Calculated properties

HSE06 gives a (1 0 0)-oriented surface of GaMgAs (space group C2) (t_film = 7.4 Å) an average nearest-neighbour interatomic distance of 2.522 Å, a vertical distance between the film's topmost and bottommost nuclei of 6.311 Å and a smallest interatomic separation of 2.456 Å.

PBEsol gives a Ba atom occupying a K lattice site (Ba_K) in potassium cyanamide (space group C2/m) (substitution level 1/14) a calculated largest eigenvalue gap in the neighborhood of the Fermi level of 3.084 eV and a calculated HOMO-LUMO gap of 0.000 eV.